Calculated properties

Q: What does r2SCAN give for Al1 Ge1 H1 Sr1 (P3m1)?
A: The bulk modulus B0 is 54 GPa.

Experimentally, Sn (Fd-3m) has a bulk modulus of 42.5 GPa (semiconducting form).
Task: estimate the vdW-DF-cx result for alpha-elemental tin.
Answer: bulk modulus B0 41 GPa